Computed values

compound, symmetry, case, method, remark, result
Pt₇Ni₅, "P2/m, No. 10", "neutral V_Pt defect (next to 5 Ni and 7 Pt), Pt-rich limit, 24-atom supercell", MACE-MPA-0 (machine-learned potential), -, energy of formation 1.4 eV
BiSb3Ge2O10, P1, -, HSE06 hybrid DFT, -, calculated bandgap energy 3.7 eV
half-Heusler NaCdAs, -, -, DFT-LDA, doubtful: it includes the strain energy of another functional's geometry, ΔH_f -0.3 eV per atom
AgCuF₃, "Pnma, No. 62", -, SevenNet-0 (machine-learned potential), -, volume per atom 13 Å^3/atom
PbGe2Br6, C2/m, "sheet, 1 layer", r2SCAN meta-GGA, -, electron affinity (EA) 4.1 eV
Ca4Zn4AsP3H4, Cm, -, HSE06 hybrid DFT, doubtful: it includes the strain energy of another functional's geometry, alloy formation enthalpy from the P63mc parent compounds CaZnPH and CaZnAsH 1.619 meV per atom
BaCaNi₄Ge₂(112̄0), "P6̄m2, No. 187", thickness t = 6.1 Å, DFT (PBEsol), -, specific surface energy 1.2 J m-2
SrCa₆Mg₂, "P4/mmm, No. 123", "Y_Ca defect (site 2 of 3), 1 of 24 replaced", DFT (PBEsol), -, energy of substitution 0.4 eV
tetragonal SrTiO3, I4/mcm, "Br substituting for O (6-fold site), 1 in 24", MS0, doubtful, total spin magnetic moment of the cell 0.261 Bohr magnetons; largest atomic spin magnetic moment 0.043 Bohr magnetons
YZr₂Ga(110), "Cmcm, No. 63", thickness t = 8.3 Å, HSE12s, doubtful: it includes the strain energy of another functional's geometry, specific surface energy 1.6 J m-2
Rh₃Ni(111), "Pm3̄m, No. 221", thickness t = 8.6 Å, DFT (PBEsol), -, specific surface energy 2.3 J m-2
Sr₂FeRuO₆, "Fm3̄m, No. 225", -, WC, -, electronic DOS in a window of about ±0.4 eV centered on the Fermi energy 0.475 states/eV per atom; spin polarisation near the Fermi level 36.28 %; largest atomic spin magnetic moment 3.284 Bohr magnetons; alloy formation enthalpy from the Pm3̄m parent compounds SrFeO₃ and SrRuO₃ -4.031 meV per atom
Hf2N, P-3m1, "(11-20) surface, 14.4 Å film", optB86b-vdW, doubtful: it includes the strain energy of another functional's geometry, specific surface energy 2.5 J m-2
GaAl₃P₂As₂, "Cmm2, No. 35", "neutral V_P defect, pure-element reservoirs, 32-atom supercell", HSE06 hybrid DFT, doubtful: it includes the strain energy of another functional's geometry, energy of formation 4.5 eV
BaIrIn₂, "R3m, No. 160", -, PET-MAD-S 1.6 (machine-learned potential), -, ΔH_f -0.4 eV per atom
Cd₃Zn₂SSe₄, "R3m, No. 160", -, MACE-MPA-0+D3(BJ) (machine-learned potential), -, second-order elastic constant C44 11.66 GPa; Poisson's ratio (Voigt–Reuss–Hill average) 0.371; longitudinal sound speed in the polycrystalline material 3.740 km s⁻¹; S-wave velocity of the polycrystalline material 1.693 km s⁻¹; elastic Debye temperature θ_D 192.8 K